DFT results

r2SCAN+rVV10 gives TaOBr3 [C2/m] a magnetic moment per atom of 0.00 μ_B/atom.

r2SCAN+rVV10 predicts that Cd3ZnS4 [P63mc, No. 186] has a magnetic moment per atom of 0.00 μ_B/atom.

r2SCAN+rVV10 gives BiMgGaS4 [P4/nnc] a magnetic moment per atom of 0.00 μ_B/atom.

r2SCAN gives rock salt magnesium selenide a magnetic moment per atom of 0.00 μ_B/atom.

r2SCAN predicts that PtCu6 [R-3m, No. 166] has a magnetic moment per atom of 0.00 μ_B/atom.

r2SCAN+rVV10 predicts that Zn2SnGeP4 [I-4, No. 82] has a magnetic moment per atom of 0.00 μ_B/atom.

r2SCAN gives CrRh3O6 [R-3, No. 148] a magnetic moment per atom of 0.00 μ_B/atom.

r2SCAN gives Ni6ZrO8 [Fm-3m, No. 225] a magnetic moment per atom of 0.00 μ_B/atom.

PBEsol predicts that K2Li2Cu3Ge2C6 [P-3m1, No. 164] has a magnetic moment per atom of 0.00 μ_B/atom.

r2SCAN predicts that MgRu [P4/mmm, No. 123] (remark: the magnetic order is undecided) has a magnetic moment per atom of 0.00 μ_B/atom.

PBEsol predicts that CoBe3Al2 [P63/mmc, No. 194] has a magnetic moment per atom of 0.00 μ_B/atom.

r2SCAN gives Mg4RhPd [P4/nbm] a magnetic moment per atom of 0.00 μ_B/atom.